Relaxed structures from a DFT study of the etch step (*N)2(*NH)SiCl + HF(g) + HF(g) → (*N)2SiClF + *NH2 + HF(g) (HF breaking the Si-N back bond (to *NH), with a second HF as the proton's relay) on β-Si3N4(0001) with 6.0 Cl and 6.0 NH per nm²

They can include metastable forms, forms that only their symmetry keeps from distorting, and reference structures, such as a clean host or a free molecule. Many lattices were held, and may come from another functional. Learned potentials proposed many of the starting structures, and made any amorphous part.

A slab (9 Cl, 2 F, 29 H, 60 N and 45 Si atoms), relaxed in r2SCAN+rVV10 with the first 60 atoms held:
145
Lattice="13.1581 0 0 -6.5791 11.3953 0 0 0 27.5" pbc="T T F"
H 10.907 0.976 6
H 6.859 1.361 6
H 1.971 1.461 6
H 4.328 4.775 6
H 0.28 5.159 6
H 8.55 5.26 6
H -2.251 8.573 6
H 6.859 8.958 6
H 1.971 9.058 6
H 4.546 1.866 6.36
H -0.657 2.727 6.36
H 9.269 3.005 6.359
H -2.033 5.664 6.36
H 5.922 6.525 6.36
H 2.689 6.803 6.359
H 4.546 9.463 6.36
H -0.657 10.323 6.36
H -3.89 10.602 6.359
N 8.772 0 7.197
Si 10.487 0.212 7.197
Si 7.731 1.379 7.197
Si 1.52 2.207 7.197
N -0.203 2.392 7.197
N 4.609 2.426 7.197
N 8.752 2.779 7.197
N 2.193 3.798 7.197
Si 3.908 4.011 7.197
Si 1.152 5.177 7.197
Si 8.099 6.006 7.197
N -1.97 6.225 7.197
N 6.376 6.191 7.197
N 2.173 6.577 7.197
N -4.386 7.597 7.197
Si -2.672 7.809 7.197
Si 7.731 8.975 7.197
Si 1.52 9.804 7.197
N -0.203 9.989 7.197
N 4.609 10.023 7.197
N -4.406 10.375 7.197
N 4.386 0 8.649
N 10.985 1.02 8.649
N 1.97 1.372 8.649
N 6.783 1.406 8.649
Si 5.059 1.591 8.649
Si -1.152 2.42 8.649
Si 9.251 3.586 8.649
N -2.193 3.799 8.649
N 4.406 4.818 8.649
N 0.203 5.205 8.649
N 8.549 5.171 8.649
Si -1.52 5.389 8.649
Si 5.427 6.218 8.649
Si 2.672 7.384 8.649
N 4.386 7.597 8.649
N -2.173 8.617 8.649
N 1.97 8.969 8.649
N 6.782 9.003 8.649
Si 5.059 9.188 8.649
Si -1.152 10.017 8.649
Si -3.908 11.183 8.649
N 8.772 -0.001 10.105
Si 10.488 0.204 10.094
Si 7.736 1.383 10.097
Si 1.513 2.209 10.097
N -0.215 2.387 10.096
N 4.617 2.419 10.097
N 8.757 2.788 10.098
N 2.192 3.799 10.104
Si 3.909 4.004 10.098
Si 1.156 5.183 10.098
Si 8.092 6.008 10.098
N -1.96 6.218 10.097
N 6.365 6.186 10.097
N 2.175 6.589 10.098
N -4.386 7.597 10.103
Si -2.669 7.803 10.098
Si 7.737 8.98 10.097
Si 1.512 9.805 10.098
N -0.215 9.985 10.097
N 4.619 10.016 10.097
N -4.404 10.387 10.097
N 10.971 1.026 11.547
N 1.979 1.382 11.549
N 6.785 1.387 11.549
N 4.387 4.825 11.549
N 8.564 5.182 11.549
N 6.786 8.986 11.547
N 4.384 0 11.645
Si 5.068 1.587 11.556
Si -1.159 2.416 11.555
Si 9.249 3.598 11.556
N -2.192 3.8 11.647
N 0.207 5.189 11.551
Si -1.509 5.389 11.558
Si 5.419 6.21 11.557
Si 2.67 7.395 11.557
N 4.386 7.597 11.646
N -2.19 8.623 11.55
N 1.983 8.981 11.551
Si 5.072 9.182 11.554
Si -1.162 10.011 11.556
Si -3.911 11.193 11.557
N -0.145 2.391 12.923
N 4.577 2.48 12.92
N 8.724 2.723 12.919
N 6.438 6.188 12.92
N -1.998 6.282 12.923
N 2.142 6.526 12.923
N -0.144 9.991 12.922
N 4.583 10.077 12.921
N -4.441 10.323 12.921
Si 10.46 0.213 12.976
Si 7.733 1.357 12.991
Si 1.537 2.224 12.99
Si 3.885 4.019 12.993
Si 1.157 5.157 12.993
Si 8.117 6.022 12.992
Si -2.695 7.819 12.994
Si 7.732 8.952 12.992
Si 1.534 9.818 12.994
N 8.771 0 13.061
N 2.192 3.799 13.06
N -4.387 7.598 13.057
H 4.581 1.953 13.786
H -0.588 2.729 13.769
H 9.132 3.03 13.794
H -1.998 5.754 13.788
H 5.978 6.445 13.787
H 2.606 6.786 13.786
H 4.551 9.534 13.777
H -0.605 10.243 13.789
H -3.981 10.582 13.787
Cl 10.956 1.104 14.797
Cl 2.039 1.347 14.79
Cl 6.725 1.356 14.791
Cl 4.388 4.898 14.789
Cl 0.145 5.144 14.795
Cl 8.631 5.147 14.79
Cl -2.2 8.701 14.795
Cl 6.72 8.941 14.789
Cl 2.05 8.951 14.794
H 12.625 0.297 16.144
F -0.117 0.231 16.978
H 6.545 10.054 17.657
F 6.566 9.16 17.924

A slab (9 Cl, 2 F, 29 H, 60 N and 45 Si atoms), relaxed in r2SCAN+rVV10 with the first 60 atoms held:
145
Lattice="13.1581 0 0 -6.5791 11.3953 0 0 0 27.5" pbc="T T F"
H 10.907 0.976 6
H 6.859 1.361 6
H 1.971 1.461 6
H 4.328 4.775 6
H 0.28 5.159 6
H 8.55 5.26 6
H -2.251 8.573 6
H 6.859 8.958 6
H 1.971 9.058 6
H 4.546 1.866 6.36
H -0.657 2.727 6.36
H 9.269 3.005 6.359
H -2.033 5.664 6.36
H 5.922 6.525 6.36
H 2.689 6.803 6.359
H 4.546 9.463 6.36
H -0.657 10.323 6.36
H -3.89 10.602 6.359
N 8.772 0 7.197
Si 10.487 0.212 7.197
Si 7.731 1.379 7.197
Si 1.52 2.207 7.197
N -0.203 2.392 7.197
N 4.609 2.426 7.197
N 8.752 2.779 7.197
N 2.193 3.798 7.197
Si 3.908 4.011 7.197
Si 1.152 5.177 7.197
Si 8.099 6.006 7.197
N -1.97 6.225 7.197
N 6.376 6.191 7.197
N 2.173 6.577 7.197
N -4.386 7.597 7.197
Si -2.672 7.809 7.197
Si 7.731 8.975 7.197
Si 1.52 9.804 7.197
N -0.203 9.989 7.197
N 4.609 10.023 7.197
N -4.406 10.375 7.197
N 4.386 0 8.649
N 10.985 1.02 8.649
N 1.97 1.372 8.649
N 6.783 1.406 8.649
Si 5.059 1.591 8.649
Si -1.152 2.42 8.649
Si 9.251 3.586 8.649
N -2.193 3.799 8.649
N 4.406 4.818 8.649
N 0.203 5.205 8.649
N 8.549 5.171 8.649
Si -1.52 5.389 8.649
Si 5.427 6.218 8.649
Si 2.672 7.384 8.649
N 4.386 7.597 8.649
N -2.173 8.617 8.649
N 1.97 8.969 8.649
N 6.782 9.003 8.649
Si 5.059 9.188 8.649
Si -1.152 10.017 8.649
Si -3.908 11.183 8.649
N 8.773 -0.001 10.104
Si 10.489 0.206 10.097
Si 7.737 1.383 10.097
Si 1.511 2.21 10.097
N -0.216 2.387 10.1
N 4.617 2.419 10.096
N 8.755 2.789 10.097
N 2.192 3.799 10.104
Si 3.908 4.004 10.097
Si 1.156 5.182 10.099
Si 8.093 6.007 10.098
N -1.962 6.215 10.098
N 6.366 6.189 10.097
N 2.176 6.587 10.095
N -4.386 7.597 10.106
Si -2.669 7.801 10.098
Si 7.737 8.981 10.095
Si 1.512 9.805 10.098
N -0.215 9.985 10.097
N 4.619 10.016 10.095
N -4.404 10.387 10.096
N 1.983 1.385 11.547
N 6.785 1.387 11.547
N 4.389 4.826 11.547
N 8.564 5.182 11.55
N 1.981 8.978 11.548
N 6.785 8.99 11.548
N 4.385 0.001 11.645
N 10.971 1.021 11.551
Si 5.07 1.589 11.555
Si -1.157 2.409 11.566
Si 9.251 3.595 11.558
N -2.191 3.795 11.649
N 0.207 5.188 11.551
Si -1.509 5.383 11.558
Si 5.418 6.212 11.554
Si 2.67 7.393 11.554
N 4.386 7.598 11.64
N -2.193 8.622 11.551
Si 5.067 9.183 11.552
Si -1.162 10.009 11.556
Si -3.909 11.198 11.552
N -0.14 2.38 12.936
N 4.583 2.485 12.917
N 8.721 2.722 12.921
N 6.437 6.198 12.919
N -2.004 6.275 12.922
N 2.149 6.522 12.917
N -0.148 9.983 12.922
N 4.578 10.07 12.92
N -4.436 10.324 12.918
Si 10.458 0.213 12.987
Si 7.733 1.353 12.99
Si 1.541 2.224 12.991
Si 3.884 4.02 12.989
Si 1.155 5.158 12.998
Si 8.115 6.018 12.993
Si -2.692 7.814 12.994
Si 7.744 8.954 12.976
Si 1.53 9.815 12.99
N 2.192 3.8 13.058
N 8.77 7.597 13.065
N 2.187 11.389 13.052
H 4.59 1.959 13.784
H -0.583 2.659 13.806
H 9.177 2.986 13.786
H -1.979 5.753 13.792
H 5.966 6.399 13.793
H 2.596 6.795 13.785
H 4.511 9.519 13.768
H -0.603 10.25 13.787
H -3.943 10.562 13.771
Cl 10.95 1.086 14.784
Cl 2.1 1.336 14.774
Cl 6.721 1.347 14.789
Cl 4.39 4.897 14.79
Cl 8.616 5.144 14.792
Cl 0.152 5.162 14.79
Cl -2.2 8.697 14.795
Cl 2.049 8.947 14.791
Cl 6.73 8.964 14.806
H 6.672 10.911 16.107
F -0.331 2.591 16.657
H -0.158 1.682 16.794
F -6.508 11.371 16.919
